Computed values

| formula | symmetry | functional | formation energy from the elements [eV/atom] |
|---|---|---|---|
| ScBiO4 | P4/m | HSE06 | -1.9 |
| CsTa3TeSe2S3 | Amm2 | r2SCAN | -1.2 |
| GaHf5Sb3 | P6_3/mcm | r2SCAN | -0.6 |
| Nb4MoSi3 | I4/mcm | r2SCAN | -0.7 |
| BaCaLa6Cu4N8 | Amm2 | r2SCAN | -1.1 |
| BeNdSiBN4 | P31c | r2SCAN | -1.4 |
| CdCN2 | R-3m | r2SCAN | 0.0 |
| Zn31Hf3Sc14 | P3m1 | r2SCAN | -0.4 |
| CuBa10B5N12 | P4/mmm | r2SCAN | -1.1 |
| AlMg15Si15BAs24P8 | P1 | r²SCANh | -0.4 |
| Sr2Ca2Ni13 | R-3m | r2SCAN | 0.0 |
| Pb2Si2O7 | C2 | r2SCAN | -2.1 |
| InCdRhZr7 | P4/mmm | r2SCAN | -0.3 |
| RhLaO3 | Pbcm | HSE06 | -2.3 |
| Ti3La2Cs2O10 | I4/mmm | r²SCAN+U+rVV10 | -3.3 |
| chalcopyrite ZnSnN2 | I-42d | r²SCAN+rVV10 | -0.1 |